DFT results

Task: estimate the r²SCAN result for TaAl3 (I4/mmm) (D022 structure, under a constant hydrostatic pressure of 4 GPa, in shear on (001) along [010], other stresses relaxed, stress and strain counted from the hydrostatic state) (remark: past the first instability in r2SCAN).
Answer: min. Ta-Al distance at max. stress (neighbors defined at zero strain) 2.63 angstrom, length of the longest original Ta–Al bond at the stress maximum 3.53 angstrom, shortest Al–Al bond length at peak stress among bonds present in the unstrained crystal 2.61 angstrom and longest Al–Al bond length at peak stress (bonds as defined in the unstrained crystal) 3.38 angstrom